First-principles data

## CuAu-type In0.5Ga0.5As, Te_As center, q = +1, mostly random alloy modeled by alternating In/Ga (001) layers
DFT-r2SCAN results
remark: such values missed their lab check; one k-point can split like atoms by about 0.3 eV
initial-state As 3d core-level shift (CLS) in binding energy vs. pristine bulk, mean over 4 atoms 4.0 Å from the defect centre: 0.26 eV
initial-state As 3d core-level shift (CLS) in binding energy vs. pristine bulk, mean over 4 atoms 4.2 Å from the defect centre: 0.25 eV
initial-state As 3d core-level shift (CLS) in binding energy vs. pristine bulk, mean over 3 atoms 4.4 Å from the defect centre: 0.24 eV

## zinc-blende gallium arsenide, (C_As + Ga_As) complex, charge state -1
DFT-r2SCAN results
remark: such values missed their lab check; one k-point can split like atoms by about 0.3 eV
initial-state As 3d core-level shift (CLS) in binding energy vs. pristine bulk, mean over 2 atoms 3.4 Å from the defect centre: -0.36 eV
initial-state As 3d core-level shift (CLS) in binding energy vs. pristine bulk, mean over 2 atoms 4.5 Å from the defect centre: -0.31 eV
mean As 3d BE shift vs. defect-free bulk in the initial-state approximation (2 atoms 5.2 Å from the defect centre, lower-valued of 2 groups at this distance): -0.26 eV
average initial-state As 3d core-level shift (CLS, binding-energy scale) from pristine bulk for 2 atoms in the shell 5.2 Å from the defect center, higher in value of the shell's 2 environments: -0.16 eV
defect-induced change in the 3d binding energy of one arsenic atom 5.3 Å from the center of the defect (initial-state model, relative to the perfect crystal): -0.20 eV
initial-state As 3d core-level shift (CLS) in binding energy vs. pristine bulk, mean over 2 atoms 6.0 Å from the defect centre: -0.24 eV